First-principles data

Mn2CuS3 (130) surface (space group Ibam, #72) by DFT (r2SCAN) → surface energy σ 0.43 J/m^2
Zn3Ge3N4 (space group P-3m1, #164) by DFT (r2SCAN) → net magnetization 0.00 μB per atom
KClO3 (space group P3m1) by DFT (r2SCAN) → volumetric mass density 2.43 g/cc, energy relative to competing phases 147 meV atom⁻¹, E_coh 2.90 eV per atom; vs lab value: KClO3 (P21/m): density 2.34 g/cm³ (290 K)
Al3CdSb5 (space group C2, #5) by r2SCAN+rVV10 → average volume per atom 30.8 Å^3/atom